{"formula": "Ti₃Pt₂Zn", "sg": "Pmma", "xc": "HSE06", "density of states within about 0.4 eV of the Fermi level [states/eV per atom]": 0.385, "spin polarisation near the Fermi level [%]": 18.32, "largest spin moment on one atom [μB]": 0.710}
{"formula": "HfPt₆Ga", "sg": "P4/mmm", "xc": "r²SCAN+SOC", "density of states within about 0.4 eV of the Fermi level [states/eV per atom]": 0.459}
{"formula": "Y₄HfC₅", "sg": "I4/m", "xc": "PBEsol", "density of states within about 0.4 eV of the Fermi level [states/eV per atom]": 0.651}
{"formula": "In2ScAgPd2", "sg": "I4mm", "xc": "r2SCAN", "density of states within about 0.4 eV of the Fermi level [states/eV per atom]": 0.316, "energy of mixing from In2ScPd3 and In2ScAg3 in the P4/mmm structure [meV/atom]": -5.778}
{"formula": "La₂AuAl₇", "sg": "P4mm", "case": "Ga_Al center (site 2 of 5), sublattice concentration 1/28", "xc": "HSEsol", "density of states within about 0.4 eV of the Fermi level [states/eV per atom]": 0.299}
{"formula": "TaMoAs₄", "sg": "Cm", "case": "Zr_Ta center, sublattice concentration 1/6", "xc": "BEEF-vdW", "density of states within about 0.4 eV of the Fermi level [states/eV per atom]": 0.428}
{"formula": "InCuGa₂O₄", "sg": "P1̄", "case": "N_O center (site 2 of 4), sublattice concentration 1/16", "xc": "HSE06", "density of states within about 0.4 eV of the Fermi level [states/eV per atom]": 0.083}
{"formula": "Nb₂Ga", "sg": "I4/mmm", "xc": "LAK", "density of states within about 0.4 eV of the Fermi level [states/eV per atom]": 0.817}
{"formula": "La₂Au₄AgGe₃", "sg": "P4̄m2", "case": "Ge_Au× center (site 2 of 3), 30-atom supercell", "xc": "r2SCAN", "density of states within about 0.4 eV of the Fermi level [states/eV per atom]": 0.379}
{"formula": "Ti5C4N", "sg": "Immm", "xc": "optB86b-vdW", "density of states within about 0.4 eV of the Fermi level [states/eV per atom]": 0.214}
{"formula": "Pd4Ag5", "sg": "I4/mmm", "case": "Mg substituting for Ag (next to 6 Ag and 6 Pd), 1 in 15", "xc": "N12", "remark": "doubtful", "density of states within about 0.4 eV of the Fermi level [states/eV per atom]": 0.443}
{"formula": "Pt₄NaNi₁₁", "sg": "Amm2", "case": "near configuration", "xc": "r²SCAN+rVV10", "density of states within about 0.4 eV of the Fermi level [states/eV per atom]": 1.012, "spin polarisation near the Fermi level [%]": -68.96, "net spin moment of the cell [μB]": 20.7, "largest spin moment on one atom [μB]": 0.968, "interaction energy of the pair (negative for attraction) [eV]": -0.340}
{"formula": "Mg₁₄CrGa", "sg": "P6̄m2", "xc": "LDA", "density of states within about 0.4 eV of the Fermi level [states/eV per atom]": 0.360, "spin polarisation near the Fermi level [%]": -7.68, "largest spin moment on one atom [μB]": 4.302}
{"formula": "InTe", "sg": "Fm-3m", "case": "Au substituting for In, 1 in 16", "xc": "r²SCAN+SOC", "density of states within about 0.4 eV of the Fermi level [states/eV per atom]": 0.393}
{"formula": "Mg₂La₄HgSn", "sg": "Pmmm", "xc": "r2SCAN", "density of states within about 0.4 eV of the Fermi level [states/eV per atom]": 0.892}
{"formula": "Mg₂YSnN", "sg": "P4/mmm", "case": "Mg_Y× center, 30-atom supercell", "xc": "PBEsol", "density of states within about 0.4 eV of the Fermi level [states/eV per atom]": 0.124}